InGaZnO4 (amorphous, low density, 5.53 g/cm³), O atom (bonded to 2 In and 1 Ga; 3.51 Å from the defect) at interstitial H (charge +1; as a hydroxyl; nearest metals Ga at 2.4 Å, In at 2.7 Å, Ga at 2.8 Å, Zn at 2.9 Å and Ga at 2.9 Å) by HSE06 on r2SCAN geometries (remark: such values missed their lab check; a learned potential made the glass) → nuclear quadrupole coupling constant C_Q of ¹⁷O 4.79 MHz